Calculations on trigonal Be5MgS4Te2 (No. 156) with MACE-MPA-0 (machine-learned potential) yield a lowest optical phonon at the zone centre (negative if imaginary) of 45.94 cm⁻¹.

With PBEsol, we obtain for LaPd2Al (R-3m) a lowest optical phonon at the zone centre (negative if imaginary) of 93.09 cm⁻¹, a resistivity from phonons at 300 K (in the basal plane) of 11.99 μΩ cm, a resistivity from phonons at 300 K (along c) of 31.29 μΩ cm, an electron-phonon coupling constant λ of 0.319 and an electrons' mean free path at 300 K of 8.851 nm.

With PBEsol, we obtain for trigonal In3TeSeS (No. 156) a lowest optical phonon at the zone centre (negative if imaginary) of 54.01 cm⁻¹.

Calculations on orthorhombic La2Mn2O3Te2 (No. 71) with r2SCAN yield a lowest optical phonon at the zone centre (negative if imaginary) of 61.33 cm⁻¹.